Computed values

- amorphous HfO2 with 6.7 OH per nm², O atom (bonded to S, and to Hf of the surface) of intact adsorbed SOCl2, coverage 0.84 per nm²: r2SCAN on r2SCAN+rVV10 geometries (remark: one small patch, and a learned potential made the glass; at best metastable, as a reacted form is lower) ground-state Bader charge of O -1.22 e, Bader atomic charge q(O) in the core-hole final state, hole charge counted -0.74 e, ΔN_Bader of the adsorbate (core-hole state minus ground state, overestimates charge transfer) 0.29